Calculated properties

gaseous InMe(NMe2)2, name: bis(dimethylamido)(methyl)indium / binary-encounter-Bethe (BEB) theory on Hartree-Fock orbitals with an ωB97M-V threshold (remark: not checked against measurements) / k_iz (Maxwellian, T_e = 2 eV) 9.1e-16 m³/s / k_iz (Maxwellian, T_e = 3 eV) 5.6e-15 m³/s / k_iz (Maxwellian, T_e = 5 eV) 3.2e-14 m³/s / k_iz (Maxwellian, T_e = 10 eV) 1.6e-13 m³/s
H₂F₃⁻-mediated Si–N bond breaking in the Si(NHSiH₃)₂(OH)-NHSiH₃ cluster model of silicon nitride in water, 3 additional explicit water molecules, 1 M etchant, associative mechanism / ωB97M-V/SMD//B3LYP-D4 (remark: this method missed its lab check) / reactant complex (RC) electronic energy relative to infinitely separated reactants -43.9 kJ/mol / electronic energy of the Si–F bond-forming first transition state with respect to the separated reactants -37.8 kJ/mol / electronic energy ΔE of the addition intermediate referenced to the free reactants -72.6 kJ/mol / electronic energy of TS2 (Si-N bond cleavage) relative to the separated reactants -74.4 kJ/mol / product complex (PC) electronic energy relative to infinitely separated reactants -133.7 kJ/mol
HCOOH on Mo(110) with 6.2 preadsorbed O atoms per nm², supercell area of 1.12 nm² / rev-vdW-DF2 (remark: this method missed its lab check on clean surfaces; the layer rearranges into a higher form than its reference, and a lower one may exist) / adsorption energy (negative values indicate binding) -1.21 eV / shift in adsorption energy vs. the clean surface (positive if weaker) 0.48 eV
the gas-phase dissociative electron attachment e⁻ + AuBr2 → AuBr⁻ + Br / B2GP-PLYP-D3(BJ)//ωB97X-D3(BJ) (remark: not checked against measurements) / thermodynamic energy threshold E_thr at 0 K 0.08 eV
1T-SnS₂ bilayer in the AA (AbC AbC) configuration, stacking written from the bottom layer up, anion sites capitalized / optB86b-vdW (remark: not checked against measurements; sensitive to the choice of valence shells) / van der Waals gap (distance between facing atomic planes) 2.928 Å
gas-phase reaction Sb(iBu)3 → Sb(iBu)2 + iBu / ωB97M-V//PBE0-D3(BJ) / BDE at 298 K 239.3 kJ/mol / reaction free energy at 298 K and 1 bar 177 kJ/mol / reaction free energy at 500 K and 1 bar 133 kJ/mol / reaction free energy at 700 K and 1 bar 88 kJ/mol
monoclinic ZrO₂, space group P21/c, with Sc on 3.12% and Nb on 3.12% of cation sites, relaxed lattice parameters and positions (zero stress), one Zr₃₀ScNbO₆₄ SQS, no configurational averaging / r2SCAN (remark: not checked against measurements) / shortest axis of the pseudocubic unit cell 5.146 Å / intermediate pseudocubic lattice parameter 5.217 Å / largest pseudocubic lattice parameter 5.325 Å
the reaction CH3N(C)CH2* → CH3NC* + CH2* on Ir(111) / r2SCAN+rVV10//rev-vdW-DF2 (remark: the same calculation in rev-vdW-DF2 missed its lab check; the barrier may be too low, as DFT didn't follow the whole path) / forward barrier E_a,fwd, referenced to the adsorbed reactant 0.89 eV